{"formula": "Mg5Ni3Zn2", "sg": "Cmcm", "xc": "r2SCAN", "volume [Å³ per atom]": 15.7}
{"formula": "AuPd", "sg": "I4_1/amd", "xc": "r2SCAN", "volume [Å³ per atom]": 16.2}
{"formula": "Ge2Os3RuTi2", "sg": "Pn-3m", "xc": "r2SCAN", "volume [Å³ per atom]": 14.0}
{"formula": "Ca3Fe2Hg5O10", "sg": "Cm", "xc": "r2SCAN+U", "volume [Å³ per atom]": 15.8}